crystal  space group  system  method  remark  result
cubic InN  -  -  PET-MAD-S 1.6 (machine-learned potential)  -  maximum phonon frequency at Γ (simulation cell) 572.0 cm-1
BaSrTi2O6  Fm-3m  -  DFT (PBEsol)  -  maximum phonon frequency at Γ (simulation cell) 787.0 cm-1
CdHg₃Te₄  P4̄3m  -  Stillinger-Weber (force field)  -  maximum phonon frequency at Γ (simulation cell) 186.6 cm-1; enthalpy of mixing ΔH_mix from the F4̄3m end members HgTe and CdTe 0.013 meV/atom
Cd3Hg3SeS2Te3  Cm  -  DFT (PBEsol)  -  maximum phonon frequency at Γ (simulation cell) 261.9 cm-1; enthalpy of mixing ΔH_mix from the R3m end members CdHgSeTe and CdHgSTe -0.630 meV/atom
CaCdSbI  Pmm2  -  DFT (PBE)  -  maximum phonon frequency at Γ (simulation cell) 193.9 cm-1
LiCuInGaO₄  P3m1  -  MACE-MPA-0 (machine-learned potential)  -  maximum phonon frequency at Γ (simulation cell) 836.2 cm-1
Hg₄SeS₃  P4̄3m  -  DFT (PBEsol)  -  maximum phonon frequency at Γ (simulation cell) 260.7 cm-1; enthalpy of mixing ΔH_mix from the F4̄3m end members HgS and HgSe 3.920 meV/atom
Mg₂ZnHgSTe₃  Pmm2  -  r2SCAN meta-GGA  -  maximum phonon frequency at Γ (simulation cell) 328.3 cm-1
Pt₂SeS₃  -  atomically thin sheet  DFT (PBE)  -  maximum phonon frequency at Γ (simulation cell) 333.4 cm-1
CoAg₃  Pm3̄m  -  DFT (PBEsol)  -  maximum phonon frequency at Γ (simulation cell) 197.6 cm-1; largest local spin magnetic moment μ_spin 1.601 μ_B; ΔE_mix vs. Fm3̄m Ag and Fm3̄m Co 377.8 meV/atom; G_Hill 36.03 GPa; Hill-averaged Young's modulus 98.94 GPa; Hill-averaged Poisson ratio 0.373
In₄AsP₃  P4̄3m  -  DFT (PBE)  -  maximum phonon frequency at Γ (simulation cell) 296.7 cm-1; enthalpy of mixing ΔH_mix from the F4̄3m end members InP and InAs 5.574 meV/atom
RbAlF₄  P4/mbm  -  DFT (PBEsol)  -  maximum phonon frequency at Γ (simulation cell) 662.8 cm-1
Mg₄Ag₃Au  Im3̄m  -  PBE+D4  doubtful  maximum phonon frequency at Γ (simulation cell) 316.7 cm-1
Sc₃AlIn₂N₆  Pmm2  -  SevenNet-l3i5 (machine-learned potential)  -  maximum phonon frequency at Γ (simulation cell) 650.3 cm-1
GaBNP  P3m1  -  MACE-MPA-0 (machine-learned potential)  -  maximum phonon frequency at Γ (simulation cell) 593.7 cm-1
SnHfTi₂O₈  P3m1  -  MACE-MPA-0+D3(BJ) (machine-learned potential)  -  maximum phonon frequency at Γ (simulation cell) 946.1 cm-1
Sr3CaHf2Sn2O12  P-4  -  MACE-MPA-0 (machine-learned potential)  -  maximum phonon frequency at Γ (simulation cell) 754.3 cm-1
InGa₃C₆N₁₂  R3  -  DFT (PBEsol)  -  maximum phonon frequency at Γ (simulation cell) 2230 cm-1; enthalpy of mixing ΔH_mix from the R3̄c end members Ga₂C₃N₆ and In₂C₃N₆ 8.794 meV/atom
GeSnSi₂O₈  P3  -  MACE-MPA-0+D3(BJ) (machine-learned potential)  -  maximum phonon frequency at Γ (simulation cell) 1140 cm-1
Pb₄HfTiSn₂O₁₂  I4mm  -  MACE-MPA-0 (machine-learned potential)  -  maximum phonon frequency at Γ (simulation cell) 738.9 cm-1
CsKH2F4  I422  -  PBE+D3  -  maximum phonon frequency at Γ (simulation cell) 1698 cm-1
SrCdF4  P4/mmm  -  DFT (PBEsol)  -  maximum phonon frequency at Γ (simulation cell) 376.6 cm-1
AgBiO2  R-3m  -  r2SCAN meta-GGA  -  maximum phonon frequency at Γ (simulation cell) 552.0 cm-1
Ti₂CO₆  C222  -  MACE-MPA-0 (machine-learned potential)  -  maximum phonon frequency at Γ (simulation cell) 991.0 cm-1
chalcopyrite ZnSnP2  I-42d  -  DFT (PBEsol)  -  maximum phonon frequency at Γ (simulation cell) 350.1 cm-1
La₄PN₃  Pm3̄m  -  DFT (PBE)  -  maximum phonon frequency at Γ (simulation cell) 262.9 cm-1
3C-SiC  -  -  DFT-LDA  -  maximum phonon frequency at Γ (simulation cell) 834.2 cm-1; ΔE_mix vs. Fd3̄m C and Fd3̄m Si -256.3 meV/atom
InGa3SbAs3  Amm2  -  DFT (PBE)  -  maximum phonon frequency at Γ (simulation cell) 230.8 cm-1; enthalpy of mixing ΔH_mix from the Amm2 end members InGa₃Sb₄ and InGa₃As₄ 42.74 meV/atom
MgInPO₅  P2₁/c  -  DFT (PBEsol)  -  maximum phonon frequency at Γ (simulation cell) 1084 cm-1
TiSnSi₂O₈  Pm  -  rigid-ion Morse (force field)  -  maximum phonon frequency at Γ (simulation cell) 947.4 cm-1; enthalpy of mixing ΔH_mix from the Pmn21 end members SnSiO₄ and TiSiO₄ 4.401 meV/atom
Yb₂SeS  P4/mmm  -  DFT (PBE)  -  maximum phonon frequency at Γ (simulation cell) 203.7 cm-1
Cd₂TeS  Cm  -  DFT (PBEsol)  -  maximum phonon frequency at Γ (simulation cell) 274.6 cm-1; enthalpy of mixing ΔH_mix from the P63mc end members CdS and CdTe 18.71 meV/atom